1. Tl5PuSe4 (thallium plutonium selenide) in C2/m, #12: r²SCAN+rVV10 shifted to the HSE06 gap calculated absorption onset relative to the band gap 0.36 eV, direct-transition absorption onset at α = 10 × 10⁴ cm⁻¹ 2.25 eV, absorption coefficient at 589 nm from direct transitions 4.7 per μm, ideal solar cell efficiency for a 0.5 μm thick absorber with direct absorption only 17.1 %
2. KRhH2Cl8 in P-1, #2: r²SCAN+rVV10 shifted to the HSE06 gap calculated absorption onset relative to the band gap 0.01 eV, direct-transition absorption onset at α = 10 × 10⁴ cm⁻¹ 0.83 eV